{"compound": "Au2CuAlTe4", "space_group": "Aem2", "method": "PET-OMat-S (machine-learned potential)", "cell volume per atom [Å3/atom]": 29}
{"compound": "Rb2LaReN4", "space_group": "I-4", "method": "SevenNet-l3i5 (machine-learned potential)", "remark": "doubtful: it relaxed to a cell whose proportions differ from the given one's by over 8%", "formation energy per atom [eV atom⁻¹]": -0.6}